DFT results

* Al diffusion along the coincidence interface between Cu (111) and Ti (0001), matched at 4:3 surface cells, rotated by 30°, Ti strained by -0.6% and -0.6%: RPBE (remark: the same calculation in r2SCAN missed its lab check; an idealized interface) migration energy of the Al–vacancy pair on Cu sites along [-101] 0.70 eV, migration energy of the Al–vacancy pair on Cu sites along [1-21] 0.70 eV